clean (101)-oriented anatase-type TiO$_2$ surface, Mo atom (in ClMoO2; bonded to 2 O and Cl, and to O of the surface) of the adsorbed product of the step MoO2Cl2 → MoO2Cl* + Cl*, adsorbate coverage of 0.86 per nm² | r2SCAN+rVV10 (remark: the product may have lower forms) | shortest bond length Mo-O 1.67 Å | longest bond length Mo-O 1.75 Å | bond length Mo-Cl 2.30 Å | bond length Mo-O (to the surface) 1.82 Å | height above the adsorbate-free surface's top heavy atom 1.5 Å
GaN (P6$_3$mc, hexagonal), wurtzite phase, sheared on the (0001) plane in the [1-100] direction under 4 GPa constant confining pressure, remaining stresses relaxed, stress and strain measured from the hydrostatically compressed state | RPBE | true shear stress (at 1.4% shear strain) 1.23 GPa | true shear stress (at 3.5% shear strain) 3.06 GPa | true shear stress (at 7% shear strain) 6.00 GPa | true shear stress (at 10.5% shear strain) 8.76 GPa | true shear stress (at 14% shear strain) 11.3 GPa | true shear stress (at 17.5% shear strain) 13.5 GPa
an O vacancy near the interface of orthorhombic HfO2(100) on amorphous SiO2, 0.7 Å into the orthorhombic HfO2 from interface 1, total charge 0, reaction: among the atoms of the O vacancy + H2, a step that breaks O-Si and forms Hf-O and Hf-H | HISS (remark: one path at one site in one model; a more direct path may be much lower; a doubtful saddle; no saddle lies above both ends; not checked against measurements) | energy of the transition state relative to the neutral site alone and H2 in the gas -0.21 eV
amorphous form of InGaZnO$_4$, O atom (bonded to 2 In and 1 Ga; 3.13 Å from the defect) at an O vacancy holding two H (charge +2; as one H on metal and a hydroxyl; the missing O was bonded to 2 Ga and 1 Zn; nearest metals Ga at 2.0 Å, Zn at 2.1 Å, Ga at 2.5 Å, Ga at 3.1 Å and In at 3.4 Å) | LAK on r2SCAN geometries (remark: such values missed their lab check; a learned potential made the glass) | quadrupole coupling C_Q of ¹⁷O 5.14 MHz
amorphous SiO2 with 4.1 Si-CH3 per nm², surface O atom (bonded to Si, and to Al of the adsorbate; 0.5 Å below the adsorbate-free surface's top heavy atom) beside reacted AlEt3 (split into C4H10Al (on O) and C2H5 (on Si)), coverage 0.69 per nm² | r2SCAN+rVV10 (remark: one small patch, and a learned potential made the glass; other products may be lower) | bond length O-Si 1.61 Å | bond length O-Al (to the adsorbate) 1.70 Å
(111) surface of iridium with 25% of its fcc hollows occupied by oxygen in a 2×2 superstructure, C atom (in C2F3O2; bonded to 3 F and C) of reacted CF3COOH (split into C2F3O2 (on Ir) and H (on O)), adsorbate coverage of 0.98 per nm² | PBEsol ΔSCF on r2SCAN+rVV10 geometries (remark: its lab check passed, but had no case like this; other products may be lower) | core-level C 1s binding energy (from the Fermi level, calibrated to one measured line) 291.62 eV
gas-phase dissociative ionization e⁻ + InMe3(PH3) → InMe3 + PH3⁺ + 2 e⁻ | PBE0-D3(BJ)//ωB97X-D3(BJ) (remark: not checked against measurements) | thermochemical threshold energy at 0 K 10.05 eV
aqueous-phase reaction between H$_2$O and In(OH)$_2$(PH$_2$)(H$_2$O) forming PH$_3$ and In(OH)$_3$(H$_2$O), 1 mol dm⁻³ in pure water, undissociated forms, no explicit solvent | DLPNO-CCSD(T)/CBS//B3LYP-D4 plus ωB97M-V/SMD solvation (remark: checked against only a few measurements) | Gibbs energy of reaction at 25 °C 21.9 kJ/mol
removal of one hydrogen atom from an isolated InHI$_2$ molecule to leave InI$_2$ | ωB97M-V//ωB97X-D3(BJ) (remark: not checked against measurements) | bond dissociation energy at 0 K 2.73 eV
Si$_3$Ge (space group P-4m2) with 4.17% of the Si atoms replaced by Sb (1.5×10²¹ cm⁻³), ordered alloy, periodic array of neutral dopants, site beside 2 Si and 2 Ge, at the undoped r2SCAN lattice, site symmetry mm2, no spin-orbit coupling | LAK on r2SCAN geometries (remark: not checked against measurements; another form is close in energy, and other methods may prefer it) | Fermi level above the conduction band edge (undoped host with as many electrons in rigid bands) 0.499 eV | density of states at the Fermi level (undoped host with as many electrons in rigid bands) 7.3e+21 per eV per cm³
interstitial Cl in amorphous In-Ga-Zn-O with an In:Ga:Zn atomic ratio of 5:1:3, mean over sites, Fermi level at the conduction band minimum, against ½Cl$_2$ | HISS (remark: a learned potential made the glass; not checked against measurements) | formation energy (charge -1) -0.94 eV
elementary step AlH(CH$_3$)$_2$Cl* → Al(CH$_3$)$_2$Cl* + H* at the Al/Ni-terminated (110) surface of NiAl | optB88-vdW//rev-vdW-DF2 (remark: this method puts whole depositions too far uphill) | reaction energy (each species adsorbed separately) -0.55 eV